r2SCAN gives La2Ir2Ga3 [C2/m] a DOS within ~0.4 eV of E_F of 0.537 states/eV per atom, a shear modulus (VRH average) of 36.22 GPa, a polycrystalline Young's modulus (Hill) of 97.70 GPa, a ν (Hill average) of 0.349, a polycrystalline longitudinal elastic wave velocity v_l of 3.948 km s⁻¹ and a S-wave velocity of the polycrystalline material of 1.903 km s⁻¹.